DFT results

Crystal, Symmetry, Case, Theory, Remark, Result
GeSi3, #115, "K_Si, ordered alloy, Wyckoff position 2g with 2 Si and 2 Ge neighbors at an average distance of 2.38 Å", r2SCAN meta-GGA, "may be far off, from a poor partition", Bader charge of the K atom (defect charge +1) 0.73 e; Bader charge of the K atom (defect charge 0) 0.72 e
Si2ON2 (disilicon dinitride oxide), #36, K_i, r2SCAN meta-GGA, "may be far off, from a poor partition", Bader charge of the K atom (defect charge +1) 0.79 e
alpha-silicon nitride, -, "K_Si, substitutional on Wyckoff letter c (multiplicity 6), nitrogen coordination number 4, mean neighbour distance 1.74 Å", r2SCAN meta-GGA, -, Bader charge of the K atom (defect charge 0) 0.77 e; Bader charge of the K atom (defect charge -1) 0.76 e; Bader charge of the K atom (defect charge -2) 0.76 e; Bader charge of the K atom (defect charge -3) 0.75 e
h-boron nitride, -, K_B, r2SCAN+rVV10, -, Bader charge of the K atom (defect charge -2) 0.78 e
4H-silicon carbide, -, K_i, r2SCAN meta-GGA, this charge state isn't settled, Bader charge of the K atom (defect charge -1) 0.53 e
zinc blende GeSi, #216, K_i, r2SCAN meta-GGA, -, Bader charge of the K atom (defect charge +1) 0.53 e
C, Fd-3m, K on C's site, r2SCAN meta-GGA, -, Bader charge of the K atom (defect charge +1) 0.59 e; Bader charge of the K atom (defect charge 0) 0.55 e; Bader charge of the K atom (defect charge -1) 0.57 e; Bader charge of the K atom (defect charge -2) 0.52 e
ZnInGaO4 (indium gallium zinc oxide), #160, K_In, r2SCAN meta-GGA, -, Bader charge of the K atom (defect charge -2) 0.79 e